First-principles data

Within HSE06 at r2SCAN's lattice, a nearest-neighbor Zn_In–N_O pair in bixbyite In2O3 (Ia-3) (C1-symmetric defect with net charge -1) is found to have an average N–In bond length over 3 bonds to the defect N of 2.140 Å.